First-principles data

Formula	Symmetry	Method	Remark	DOS near E_F (about ±0.4 eV) [states/eV per atom]
La5Sn3Cl	P63/mcm	HSE06	doubtful: the average over energy may be far from the value at the Fermi level itself, and can even change the other way	0.625